DFT-HSE06 run on 4H-SiC (P63mc), vacancy of Si next to interstitial F, in its lowest form at each charge (remark: the spin is unsure; not checked against measurements) finished: ΔE^f (q = 0, hydrostatic, ΔV/V_0 = -1.5%) = 160 meV, ΔE^f (q = 0, hydrostatic, ΔV/V_0 = +1.5%) = -164 meV, E_form(ε_biax = -2%) − E_form(ε_biax = 0), (001) plane, q = 0 = 248 meV, E_form(ε_biax = +2%) − E_form(ε_biax = 0), (001) plane, q = 0 = -391 meV, formation energy at -1% strain under [100] uniaxial stress relative to the unstrained crystal, charge state 0, energetically most favourable orientation = 64 meV, formation energy at +1% strain under [100] uniaxial stress relative to the unstrained crystal, charge state 0, energetically most favourable orientation = -80 meV
DFT-HSE06 run on monoclinic ZrO2 (P21/c), Sr on Zr's site next to a vacancy of O, in its lowest form at each charge (remark: not checked against measurements) finished: ΔE^f (q = 0, hydrostatic, ΔV/V_0 = -1.5%) = 148 meV, ΔE^f (q = 0, hydrostatic, ΔV/V_0 = +1.5%) = -160 meV, E_form(ε_biax = -2%) − E_form(ε_biax = 0), (001) plane, q = 0 = 259 meV, E_form(ε_biax = +2%) − E_form(ε_biax = 0), (001) plane, q = 0 = -316 meV, change in defect formation energy at -1% strain under uniaxial stress along [100], charge state 0 = 32 meV, change in defect formation energy at +1% strain under uniaxial stress along [100], charge state 0 = -44 meV
DFT-HSE06 run on beta-gallia, beryllium–magnesium complex (Be_Ga–Mg_Ga), in its lowest form at each charge (remark: the pair may not be bound; not checked against measurements) finished: hydrostatic strain-induced shift in formation energy for charge state q = -2 at ΔV/V = -1.5%, with E_F at the valence band maximum = -59 meV, hydrostatic strain-induced shift in formation energy for charge state q = -2 at ΔV/V = +1.5%, with E_F at the valence band maximum = 43 meV, ΔE_form (-2% biaxial strain, (001) plane, q = -2, E_F at VBM) = -114 meV, ΔE_form (+2% biaxial strain, (001) plane, q = -2, E_F at VBM) = -134 meV, formation energy change ΔE_form at the VBM for defect charge -2 (uniaxial stress ∥ [100], -1% strain) = 6 meV, formation energy change ΔE_form at the VBM for defect charge -2 (uniaxial stress ∥ [100], +1% strain) = -14 meV
DFT-HSE06 run on wurtzite zinc(II) oxide, technetium replacing zinc, in its lowest form at each charge (remark: not checked against measurements) finished: hydrostatic strain-induced shift in formation energy for charge state q = +1 at ΔV/V = -1.5%, with E_F at the valence band maximum = 139 meV, hydrostatic strain-induced shift in formation energy for charge state q = +1 at ΔV/V = +1.5%, with E_F at the valence band maximum = -140 meV, ΔE_form (-2% biaxial strain, (001) plane, q = +1, E_F at VBM) = 401 meV, ΔE_form (+2% biaxial strain, (001) plane, q = +1, E_F at VBM) = -397 meV, change in defect formation energy at -1% strain under uniaxial stress along [100] for charge state +1, most favorable orientation, Fermi level at the VBM = 59 meV, change in defect formation energy at +1% strain under uniaxial stress along [100] for charge state +1, most favorable orientation, Fermi level at the VBM = -66 meV
DFT-HSE06 run on cubic gallium(III) arsenide, tellurium replacing arsenic, in its lowest form at each charge finished: hydrostatic strain-induced shift in formation energy for charge state q = +1 at ΔV/V = -1.5%, with E_F at the valence band maximum = 93 meV, hydrostatic strain-induced shift in formation energy for charge state q = +1 at ΔV/V = +1.5%, with E_F at the valence band maximum = -90 meV, ΔE_form (-2% biaxial strain, (001) plane, q = +1, E_F at VBM) = 223 meV, ΔE_form (+2% biaxial strain, (001) plane, q = +1, E_F at VBM) = -1 meV, formation energy change ΔE_form at the VBM for defect charge +1 (uniaxial stress ∥ [110], -1% strain) = 94 meV, formation energy change ΔE_form at the VBM for defect charge +1 (uniaxial stress ∥ [110], +1% strain) = 0 meV
DFT-HSE06 run on α-quartz silicon dioxide (P3221), carbon–sodium complex (C_O–Na_i), in its lowest form at each charge (remark: the supercell may bias an open shell's anisotropy; not checked against measurements) finished: ΔE^f (q = 0, hydrostatic, ΔV/V_0 = -1.5%) = 74 meV, ΔE^f (q = 0, hydrostatic, ΔV/V_0 = +1.5%) = -67 meV, E_form(ε_biax = -2%) − E_form(ε_biax = 0), (001) plane, q = 0 = 192 meV, formation energy at -1% strain under [100] uniaxial stress relative to the unstrained crystal, charge state 0, energetically most favourable orientation = 27 meV, formation energy at +1% strain under [100] uniaxial stress relative to the unstrained crystal, charge state 0, energetically most favourable orientation = -59 meV
DFT-HSE06 run on HfSiO4 (I41/amd), Si on Hf's site next to a vacancy of O, in its lowest form at each charge (remark: the supercell may bias an open shell's anisotropy; not checked against measurements) finished: hydrostatic strain-induced shift in formation energy for charge state q = -1 at ΔV/V = -1.5%, with E_F at the valence band maximum = -42 meV, hydrostatic strain-induced shift in formation energy for charge state q = -1 at ΔV/V = +1.5%, with E_F at the valence band maximum = -16 meV, change in defect formation energy at -1% strain under uniaxial stress along [100] for charge state -1, most favorable orientation, Fermi level at the VBM = -76 meV, change in defect formation energy at +1% strain under uniaxial stress along [100] for charge state -1, most favorable orientation, Fermi level at the VBM = -37 meV
DFT-HSE06 run on wurtzite gallium(III) nitride, germanium–nitrogen complex (Ge_Ga–N_i), in its lowest form at each charge (remark: not checked against measurements) finished: hydrostatic strain-induced shift in formation energy for charge state q = +1 at ΔV/V = -1.5%, with E_F at the valence band maximum = 214 meV, hydrostatic strain-induced shift in formation energy for charge state q = +1 at ΔV/V = +1.5%, with E_F at the valence band maximum = -206 meV, ΔE_form (-2% biaxial strain, (001) plane, q = +1, E_F at VBM) = 461 meV, ΔE_form (+2% biaxial strain, (001) plane, q = +1, E_F at VBM) = -327 meV, change in defect formation energy at -1% strain under uniaxial stress along [100] for charge state +1, most favorable orientation, Fermi level at the VBM = 59 meV, change in defect formation energy at +1% strain under uniaxial stress along [100] for charge state +1, most favorable orientation, Fermi level at the VBM = -101 meV
DFT-HSE06 run on cubic yttrium(III) oxide (Ia-3), germanium–nitrogen complex (Ge_Y–N_O), in its lowest form at each charge (remark: the supercell may bias an open shell's anisotropy; not checked against measurements) finished: hydrostatic strain-induced shift in formation energy for charge state q = +1 at ΔV/V = -1.5%, with E_F at the valence band maximum = -118 meV, hydrostatic strain-induced shift in formation energy for charge state q = +1 at ΔV/V = +1.5%, with E_F at the valence band maximum = 104 meV, change in defect formation energy at -2% biaxial strain in the (001) plane, most favorable orientation, charge state +1, Fermi level at the VBM = -237 meV, change in defect formation energy at +2% biaxial strain in the (001) plane, most favorable orientation, charge state +1, Fermi level at the VBM = 129 meV, change in defect formation energy at -1% strain under uniaxial stress along [110] for charge state +1, most favorable orientation, Fermi level at the VBM = -63 meV, change in defect formation energy at +1% strain under uniaxial stress along [110] for charge state +1, most favorable orientation, Fermi level at the VBM = 6 meV
DFT-HSE06 run on alpha-aluminium oxide, germanium–hafnium complex (Ge_Al–Hf_Al), in its lowest form at each charge (remark: not checked against measurements) finished: hydrostatic strain-induced shift in formation energy for charge state q = -2 at ΔV/V = -1.5%, with E_F at the valence band maximum = 701 meV, hydrostatic strain-induced shift in formation energy for charge state q = -2 at ΔV/V = +1.5%, with E_F at the valence band maximum = -692 meV, ΔE_form (-2% biaxial strain, (001) plane, q = -2, E_F at VBM) = 1870 meV, ΔE_form (+2% biaxial strain, (001) plane, q = -2, E_F at VBM) = -2221 meV, formation energy change ΔE_form at the VBM for defect charge -2 (uniaxial stress ∥ [100], -1% strain) = 316 meV, formation energy change ΔE_form at the VBM for defect charge -2 (uniaxial stress ∥ [100], +1% strain) = -400 meV
DFT-HSE06 run on HfZrO4 (Pc), Sr on Hf's site next to W on Hf's site, an ordered alloy, in its lowest form at each charge (remark: the supercell may bias an open shell's anisotropy; not checked against measurements) finished: hydrostatic strain-induced shift in formation energy for charge state q = -2 at ΔV/V = -1.5%, with E_F at the valence band maximum = 257 meV, hydrostatic strain-induced shift in formation energy for charge state q = -2 at ΔV/V = +1.5%, with E_F at the valence band maximum = -240 meV, ΔE_form (-2% biaxial strain, (001) plane, q = -2, E_F at VBM) = 369 meV, ΔE_form (+2% biaxial strain, (001) plane, q = -2, E_F at VBM) = -370 meV, formation energy change ΔE_form at the VBM for defect charge -2 (uniaxial stress ∥ [100], -1% strain) = 12 meV, formation energy change ΔE_form at the VBM for defect charge -2 (uniaxial stress ∥ [100], +1% strain) = -18 meV
DFT-HSE06 run on wurtzite aluminum nitride (P63mc), gallium–sulfur complex (Ga_Al–S_N), in its lowest form at each charge (remark: not checked against measurements) finished: hydrostatic strain-induced shift in formation energy for charge state q = +1 at ΔV/V = -1.5%, with E_F at the valence band maximum = 278 meV, hydrostatic strain-induced shift in formation energy for charge state q = +1 at ΔV/V = +1.5%, with E_F at the valence band maximum = -271 meV, ΔE_form (-2% biaxial strain, (001) plane, q = +1, E_F at VBM) = 356 meV, ΔE_form (+2% biaxial strain, (001) plane, q = +1, E_F at VBM) = -334 meV, change in defect formation energy at -1% strain under uniaxial stress along [100] for charge state +1, most favorable orientation, Fermi level at the VBM = 54 meV, change in defect formation energy at +1% strain under uniaxial stress along [100] for charge state +1, most favorable orientation, Fermi level at the VBM = -63 meV
DFT-HSE06 run on rhombohedral LaAlO3 (R-3c), Hf on Al's site next to a vacancy of La, in its lowest form at each charge (remark: rough, as the host's stress is far from linear; not checked against measurements) finished: hydrostatic strain-induced shift in formation energy for charge state q = -2 at ΔV/V = -1.5%, with E_F at the valence band maximum = 263 meV, hydrostatic strain-induced shift in formation energy for charge state q = -2 at ΔV/V = +1.5%, with E_F at the valence band maximum = -254 meV, ΔE_form (+2% biaxial strain, (001) plane, q = -2, E_F at VBM) = -627 meV, change in defect formation energy at -1% strain under uniaxial stress along [100] for charge state -2, most favorable orientation, Fermi level at the VBM = -140 meV, change in defect formation energy at +1% strain under uniaxial stress along [100] for charge state -2, most favorable orientation, Fermi level at the VBM = -158 meV
DFT-HSE06 run on cubic diamond (carbon), magnesium–vacancy pair (Mg_C–Vac_C), in its lowest form at each charge (remark: the spin is unsure) finished: hydrostatic strain-induced shift in formation energy for charge state q = -1 at ΔV/V = -1.5%, with E_F at the valence band maximum = 270 meV, hydrostatic strain-induced shift in formation energy for charge state q = -1 at ΔV/V = +1.5%, with E_F at the valence band maximum = -274 meV, change in defect formation energy at -2% biaxial strain in the (001) plane, most favorable orientation, charge state -1, Fermi level at the VBM = 245 meV, change in defect formation energy at +2% biaxial strain in the (001) plane, most favorable orientation, charge state -1, Fermi level at the VBM = -1106 meV, change in defect formation energy at -1% strain under uniaxial stress along [110] for charge state -1, most favorable orientation, Fermi level at the VBM = 39 meV, change in defect formation energy at +1% strain under uniaxial stress along [110] for charge state -1, most favorable orientation, Fermi level at the VBM = -359 meV